gas-phase reaction Sn(SiMe3)4 → Sn(SiMe3)3 + SiMe3 by ωB97M-V//PBE0-D3(BJ) => BDE at 298 K 287.8 kJ/mol, reaction Gibbs free energy at 298 K and 1 bar 225 kJ/mol, reaction Gibbs free energy at 500 K and 1 bar 180 kJ/mol, reaction Gibbs free energy at 700 K and 1 bar 135 kJ/mol
gas-phase reaction BMe2(OEt) → BMe2 + OEt by r²SCAN-D4//PBE0-D3(BJ) (remark: not checked against measurements) => BDE at 298 K 531.9 kJ/mol
the gas-phase reaction TeH(vinyl) → TeH + vinyl by ωB97M-V//PBE0-D3(BJ) (remark: not checked against measurements; spin-orbit coupling is treated only roughly) => BDE at 298 K 250.1 kJ/mol, reaction Gibbs free energy at 298 K and 1 bar 208 kJ/mol, reaction Gibbs free energy at 500 K and 1 bar 179 kJ/mol, reaction Gibbs free energy at 700 K and 1 bar 151 kJ/mol
the gas-phase reaction Cu(acac)(CNMe) → Cu(acac) + CNMe, CNMe: methyl isocyanide, acac: acetylacetonato by PBE0-D3(BJ) (remark: this method missed its lab check) => BDE at 298 K 179.2 kJ/mol, entropy of reaction, ΔS_rxn (T = 298 K, P = 1 bar) 146 J/(mol K)
gas-phase reaction Ga(NEt2) → Ga + NEt2 by ωB97M(2)//PBE0-D3(BJ) (remark: not checked against measurements) => BDE at 298 K 307.7 kJ/mol
gas-phase reaction Ge(SiH3)Cl3 → GeCl3 + SiH3 by PBE0-D3(BJ) => BDE at 298 K 285.3 kJ/mol, entropy of reaction, ΔS_rxn (T = 298 K, P = 1 bar) 164 J/(mol K)
the gas-phase reaction BaI2 → BaI + I by r²SCAN-D4//PBE0-D3(BJ) (remark: not checked against measurements) => BDE at 298 K 364.7 kJ/mol
gas-phase reaction Ga(allyl) → Ga + allyl by ωB97M(2)//PBE0-D3(BJ) (remark: not checked against measurements) => BDE at 298 K 227.0 kJ/mol
the gas-phase reaction AlMe2(NHMe) → AlMe2 + NHMe by ωB97M-V//PBE0-D3(BJ) (remark: not checked against measurements) => BDE at 298 K 431.7 kJ/mol, reaction Gibbs free energy at 298 K and 1 bar 382 kJ/mol, reaction Gibbs free energy at 500 K and 1 bar 347 kJ/mol, reaction Gibbs free energy at 700 K and 1 bar 313 kJ/mol
gas-phase reaction SbMe2F → SbMe2 + F by CCSD(T)//PBE0-D3(BJ) => BDE at 298 K 451.7 kJ/mol
the gas-phase reaction Pd(PF3)3 → Pd(PF3)2 + PF3 by r²SCAN-D4//PBE0-D3(BJ) (remark: not checked against measurements) => BDE at 298 K 109.3 kJ/mol
gas-phase reaction ZnMe → Zn + Me by ωB97M-V//PBE0-D3(BJ) => BDE at 298 K 68.7 kJ/mol, reaction Gibbs free energy at 298 K and 1 bar 39 kJ/mol, reaction Gibbs free energy at 500 K and 1 bar 18 kJ/mol, reaction Gibbs free energy at 700 K and 1 bar -4 kJ/mol
the gas-phase reaction InF3(NCMe) → InF3 + MeCN, NCMe: acetonitrile by ωB97M-V//PBE0-D3(BJ) (remark: this method missed its lab check) => BDE at 298 K 105.8 kJ/mol, reaction Gibbs free energy at 298 K and 1 bar 69 kJ/mol, reaction Gibbs free energy at 500 K and 1 bar 41 kJ/mol, reaction Gibbs free energy at 700 K and 1 bar 13 kJ/mol
gas-phase reaction TeHI → TeH + I by ωB97M(2)//PBE0-D3(BJ) (remark: spin-orbit coupling is treated only roughly) => BDE at 298 K 157.0 kJ/mol
gas-phase reaction Cr(dmp)3 → Cr(dmp)2 + dmp, dmp: 3-dimethylaminopropyl by ωB97M-V//PBE0-D3(BJ) (remark: not checked against measurements) => BDE at 298 K 158.5 kJ/mol, reaction Gibbs free energy at 298 K and 1 bar 85 kJ/mol, reaction Gibbs free energy at 500 K and 1 bar 36 kJ/mol, reaction Gibbs free energy at 700 K and 1 bar -13 kJ/mol
gas-phase reaction AlMe2 → AlMe + Me by r²SCAN-D4//PBE0-D3(BJ) (remark: not checked against measurements) => BDE at 298 K 199.2 kJ/mol